Simulation summary

formula	symmetry	method	interband imaginary permittivity ε″ at 3 eV	interband imaginary permittivity ε″ at 5 eV
tetragonal Ta-Fe-Ni compound Ta4FeNi	I422	DFT-r2SCAN	20	12